Calculations on a Pt-for-W substitution in WB (tungsten monoboride) [C2/c] (sublattice concentration 1/14) with hybrid DFT (HSE06) yield a DOS near E_F (about ±0.4 eV) of 0.294 states/eV per atom. With DFT (r2SCAN), we obtain for a Bi-for-Sn substitution in SrMg6Sn2 [P4/mmm] (sublattice concentration 1/8) (remark: doubtful) a DOS near E_F (about ±0.4 eV) of 0.336 states/eV per atom. Calculations on an In-for-Al substitution (site 1 of 5) in NiAg4Al5 [Pm] (sublattice concentration 1/20) with DFT (LDA) yield a DOS near E_F (about ±0.4 eV) of 0.288 states/eV per atom. With HISS, we obtain for neutral interstitial Ga in CaTi2Ga4 [I4/mmm] (supercell of 28 atoms) a DOS near E_F (about ±0.4 eV) of 0.438 states/eV per atom. Calculations on CrFeCo2 [P4/mmm] with OFR2 (remark: doubtful) yield a DOS near E_F (about ±0.4 eV) of 0.840 states/eV per atom, a spin polarization around the Fermi energy of -71.15 % and a highest spin moment of any atom of 2.711 μ_B. With GAM, we obtain for MgZr2In [P4/mmm] a DOS near E_F (about ±0.4 eV) of 0.896 states/eV per atom. With DFT (r2SCAN), we obtain for Hf2TiCu4Si4 [Immm] a DOS near E_F (about ±0.4 eV) of 0.408 states/eV per atom and a mixing energy relative to Hf3Cu4Si4 and Ti3Cu4Si4 in the Immm structure of 9.202 meV/atom. With DFT-PBEsol, we obtain for Pt2Ti2SiGe [P4mm] a DOS near E_F (about ±0.4 eV) of 0.523 states/eV per atom. Calculations on SrZrPd2 [P4/mmm] with hybrid DFT (HSE06) yield a DOS near E_F (about ±0.4 eV) of 0.494 states/eV per atom. Calculations on a neutral Pt vacancy (next to 4 Ga and 8 Pt) in TiPt6Ga [P4/mmm] (supercell of 32 atoms) with DFT-PBEsol yield a DOS near E_F (about ±0.4 eV) of 0.483 states/eV per atom. With DFT-PBEsol, we obtain for VCoNi [Imm2] a DOS near E_F (about ±0.4 eV) of 1.357 states/eV per atom. Calculations on a Na-for-Ca substitution in CaIrInGa2Al [Pmma] (sublattice concentration 1/4) with DFT (r2SCAN) yield a DOS near E_F (about ±0.4 eV) of 0.277 states/eV per atom.